Simulation summary

AgGaSeTe (space group P3m1), (11-20) surface, 5.8 Å film by DFT-PBEsol (remark: doubtful: the cells may differ in a second way, such as a distortion that only some of them made, so their differences needn't come from the stated change) -> E$_{surf}$ 0.0 J/m2
rutile VO2 (space group P42/mnm), neutral B interstitial, 24-atom cell by DFT-PBEsol -> largest displacement magnitude among host-lattice atoms 0.317 Å